We ran DFT (r2SCAN) on a Zn atom (bonded to 4 O; 3.54 Å from the defect) at interstitial H (charge +1; as a hydroxyl; nearest metals Ga at 2.4 Å, Zn at 2.5 Å, Zn at 2.6 Å, Zn at 2.8 Å and Ga at 2.9 Å) in gallium zinc oxide (amorphous, 1 Ga per 2 Zn) (remark: not checked against measurements; a learned potential made the glass; includes a lasting rearrangement of the glass; without the cell's charged background, about 0.2 eV higher per unit of positive charge; with the core hole its sign may differ) and found that its Zn 1s binding energy shift in the initial-state approximation, relative to the Zn mean in the pristine film is -0.11 eV and its change in the atom's initial-state Zn 1s binding energy on introducing the defect is 0.07 eV.